DFT results

| compound | symmetry | system | theory | remark | result |
|---|---|---|---|---|---|
| Sc4Ge3 | I-43d, no. 220 | In atom occupying a Ge lattice site, 1-in-12 replacement | r2SCAN meta-GGA | doubtful: the average over energy may be far from the value at the Fermi level itself, and can even change the other way | density of states within about 0.4 eV of the Fermi level 0.358 states/eV per atom |
| CuBiSe2 | Pnma, no. 62 | As atom occupying a Se lattice site (4-fold site), 1-in-16 replacement | r2SCAN meta-GGA | - | lattice constant a 6.550 Å; lattice constant b 4.104 Å; lattice constant c 14.98 Å; mean distance from the doped site to its 2 nearest neighbours 2.357 Å; change in volume per atom 0.145 % |
| V4O9N | P1 | close pair | r2SCAN+D3(BJ) | - | lattice constant a 7.279 Å; lattice constant b 7.520 Å; lattice constant c 7.643 Å; shortest distance between the two N atoms 2.670 Å |
| CaAg2In2 | Fmmm, no. 69 | Zr atom occupying a Ca lattice site, 1-in-6 replacement | PET-OMAD-S (machine-learned potential) | - | substitution energy 1.52 eV |
| Sr2OTe | Cmcm, no. 63 | Sb atom occupying a Te lattice site, 1-in-8 replacement | r2SCAN+D4 | - | net spin moment of the cell 1 μB; largest spin moment on one atom 0.535 μB |
| AgIn3As2S2 | P-4m2 | neutral In vacancy (next to 2 As and 2 S), 32-atom cell, from the pure elements | PET-OMat-S (machine-learned potential) | - | defect formation energy 3.39 eV |
| SrCuGe(001) slab | P2_13, no. 198 | 12.9 Å thick film | r2SCAN meta-GGA | - | work function 3.26 eV |
| La2YNi2B2N3 | I4/mmm, no. 139 | - | DFT (PBEsol) | - | elastic constant C33 237.4 GPa; elastic constant C44 91.28 GPa; Poisson's ratio (Hill average) 0.300; longitudinal speed of sound in a polycrystal 6.229 km/s; transverse speed of sound in a polycrystal 3.330 km/s; elastic Debye temperature 470.7 K |
| B2PN | Amm2 | - | r2SCAN+rVV10 | - | energy of mixing from BN and BP in the Fmm2 structure 422.8 meV/atom |
| MoSi2-type Au2Al | I4/mmm | - | DFT-LDA | - | density of states within about 0.4 eV of the Fermi level 0.244 states/eV per atom |
| Rh7Pt5 | C2/m, no. 12 | Au atom occupying a Rh lattice site (next to 5 Pt and 7 Rh), 1-in-21 replacement | DFT-LDA | - | density of states within about 0.4 eV of the Fermi level 1.547 states/eV per atom |
| PdNiZn5 | P4/mmm, no. 123 | neutral missing Ni atom, supercell size: 28 atoms | r2SCAN meta-GGA | - | mean outward shift of the defect site's first shell of neighbours -0.059 Å; largest shift of a host atom 0.063 Å |